Q: What does r²SCAN + T-matrix and Boltzmann transport give for Cu on C's site in 4H-SiC in P63mc (4H polytype, quasi-cubic (k) C site, charge +3, Cu relaxed off the site, no free-carrier scattering, 1e20 defects/cm³) (remark: this method missed its lab check on dopants that give free carriers; the defect's scattering is probably a little low)?
A: The mean phonon relaxation rate due to defect scattering at 2 THz is 1.4 ns⁻¹, the mean phonon relaxation rate due to defect scattering at 3 THz is 230 ns⁻¹, the mean phonon relaxation rate due to defect scattering at 4 THz is 230 ns⁻¹, the mean phonon relaxation rate due to defect scattering at 6 THz is 52 ns⁻¹, the mean phonon relaxation rate due to defect scattering at 8 THz is 140 ns⁻¹ and the mean phonon relaxation rate due to defect scattering at 12 THz is 170 ns⁻¹.